Computed values

Formula & Symmetry & Case & Functional & Remark & Result \\
\hline
vapor-phase conversion of Ir(CH$_2$CHCH$_2$)(CO)$_3$ into IrH(CH$_2$CHCH$_2$)(OH)(CO)$_3$ via H$_2$O oxidative addition & - & - & r2SCAN-D4//ωB97X-D3(BJ) & the same calculation in ωB97M-V missed its lab check on transition metals' reaction enthalpies & H(products) − H(reactants) at 298 K 83.1 kJ/mol \\
w-GaN:Sc with Sc at 41.7% of cation sites & - & (0001) film, equibiaxial strain +2%, one SQS realization, cell contents Ga$_{28}$Sc$_{20}$N$_{48}$ & r2SCAN & the same calculation in r2SCAN+rVV10 missed its lab check & ion-clamped dielectric constant perpendicular to c 5.91; high-frequency dielectric constant parallel to the c axis 6.09 \\
phenol adsorbed on bare α-Al2O3(0001) & - & intact molecule, surface coverage 0.73 nm^-2 & r2SCAN+rVV10 & - & adsorption-induced deformation energy of the surface 0.46 eV; adsorbate deformation energy 0.11 eV; interaction energy of the deformed adsorbate and surface -2.36 eV; E$_c$^nl contribution to E$_{ads}$ -0.48 eV \\
Si(OEt)4 adsorbed on bare rutile SnO2(110) & - & coverage 0.78 per nm², intact & r2SCAN+rVV10 & not checked against measurements; depends on the slab's thickness; at best metastable, as a reacted form is lower in r2SCAN+rVV10 & adsorption energy (negative if bound) -2.75 eV \\
(0001) surface of β-Si$_3$N$_4$ with NH$_2$ and NH coverages of 6.0 and 6.0 nm⁻² & - & Ta atom (bonded to 5 Cl, and to N of the surface) of intact adsorbed TaCl5, surface concentration Γ = 0.67 nm⁻² & HSE06 ΔSCF on r2SCAN+rVV10 geometries & its lab check passed, but had no case like this; its calibration, in a metal, may not carry over; a bond of the surface opens; less sure, as electrons probably drifted into a level that the hole pulls down; less sure for a transition metal in a compound & Ta 4f7/2 XPS binding energy referred to the vacuum level of the surface before adsorption and calibrated to a single measured peak 29.97 eV \\
aqueous reaction HOOCCOOH + In(OH)2(OGa(OH)2(H2O))(H2O) → Ga(OH)2(OC(O)(C(O)(OH)))(H2O) + In(OH)3(H2O) & - & 1 M undissociated species in pure water, implicit solvent only & DLPNO-CCSD(T)/CBS//B3LYP-D4 plus ωB97M-V/SMD solvation & checked against only a few measurements & free energy of reaction ΔG$_r$ (T = 25 °C) 9.2 kJ/mol \\
aqueous cleavage of the Ge-Si bond of Ge(OSiH3)(SiH3)2-SiH3 (a cluster model of SiGe under its native oxide) by HF & - & direct reaction in 1 M etchant without forming an adduct, 3 extra explicit solvent waters & ωB97M-V/SMD//B3LYP-D4 & this method missed its lab check & electronic energy ΔE of the prereaction complex referenced to the free reactants -26.3 kJ/mol; electronic energy of the transition state relative to the separated reactants (Ge-F forms, Ge-Si breaks and 3 H transfers) 106.1 kJ/mol; relative electronic energy of the product complex (separated reactants set to zero) -52.9 kJ/mol \\
orthorhombic HfO$_2$ (hafnium dioxide) & Pca2$_1$, no. 29 & point defect Cr$_{Hf}$ & HSE06 & this method missed its lab check on levels & ZPL energy for hole capture by the -2 charge state 4.31 eV; E$_{rel}$ (h⁺ capture at q = -2) 1.37 eV; mean phonon energy E$_{ph}$ for capture of a hole by the -2 charge state 58 meV; lower bound on the Huang–Rhys factor S for hole capture in charge state -2 23.7; classical energy barrier for hole capture by multiphonon emission at charge -2 1.57 eV; emission peak energy for radiative hole capture in charge state -2 2.94 eV \\
SiCl$_4$ adsorbed on the clean GaAs(110) surface & - & coverage 0.74 per nm², reacted: split into SiCl3 (on As) and Cl (on Ga), 1 Si-Cl bond opened & RPBE-D3//r2SCAN+rVV10 & the same calculation in r2SCAN+rVV10 missed its lab check; other products may be lower & reactive adsorption energy from the gas (negative if exothermic) -1.15 eV \\
CH$_3$CCH on the Si-terminated IrSi(011) surface (axes b < a < c) & - & - & RPBE//rev-vdW-DF2 & the same calculation in rev-vdW-DF2 missed its lab check & adsorption energy E$_{ads}$ (negative = bound) -1.30 eV; formation energy w.r.t. CH$_4$(g) + H$_2$(g) 3.66 eV \\
orthorhombic Si$_2$ON$_2$ (disilicon dinitride oxide) & Cmc2$_1$, no. 36 & vanadium atom occupying a silicon lattice site & r2SCAN with HSE06 band edges & a further charge may be stable; this method missed its lab check & highest stable charge q 1 e \\
crystalline Si$_3$Ge (P-4m2) with 3.8×10²⁰ cm⁻³ of As impurities at 3.12% Ge-site occupancy & - & non-SOC calculation, ordered alloy host at its undoped r2SCAN lattice constants, periodic neutral impurity array & r2SCAN & not checked against measurements & energy of the conduction valley at 0.33 of the way from Γ to Z relative to the band edge (undoped host) 0.189 eV; change on doping in the energy of the conduction valley at 0.33 of the way from Γ to Z relative to the band edge 0.048 eV \\
amorphous InGaZnO$_4$ surface with OH at an areal density of 6.9 nm⁻² & - & surface Ga atom (bonded to 3 O, and to N of the adsorbate; 1.0 Å below the adsorbate-free surface's top heavy atom) beside the adsorbed product of the step O-H* + Ti(NMe2)4 → O-Ti(NMe2)3* + HNMe2, surface concentration Γ = 0.86 nm⁻² & r2SCAN ΔSCF on r2SCAN+rVV10 geometries & its lab check passed, but had no case like this; one small patch, and a learned potential made the glass; the surface is metastable, as it has a lower form; its calibration, in a metal, may not carry over; the product may have lower forms & Ga 2p3/2 XPS binding energy referred to the vacuum level of the surface before adsorption and calibrated to a single measured peak 1121.91 eV \\
5-layer stack of WSe2 in AbA CaC AbA BcB CbC stacking & - & sites labeled bottom to top, uppercase for anions and lowercase for cations & HSE06 on r2SCAN+rVV10 geometries & not checked against measurements & E$_{VBM}$(Γ) − E$_{vac}$ (top side) -5.276 eV; layer 1 character of the valence-band maximum (bottom layer = 1) 2 %; layer 2 character of the valence-band maximum (bottom layer = 1) 13 %; layer 3 character of the valence-band maximum (bottom layer = 1) 34 %; layer 4 character of the valence-band maximum (bottom layer = 1) 40 %; layer 5 character of the valence-band maximum (bottom layer = 1) 11 % \\
CH$_2$CCH* dissociation into CH$_2$C* and CH* on Ru(0001) & - & - & rev-vdW-DF2 & not checked against measurements & reaction energy at infinite separation of the adsorbed species -0.50 eV \\
ethylenediamine-assisted hydrolysis of the Si–Si bond in the silicon cluster model Si(SiH$_3$)$_2$(OH)-SiH$_3$ in aqueous solution & - & associative pathway, 3 additional explicit waters, etchant concentration 1 mol/L & ωB97M-V/SMD//B3LYP-D4 & this method missed its lab check & relative free energy of the product complex (PC) at 25 °C, with the sum of the isolated reactants set to zero -82.2 kJ/mol \\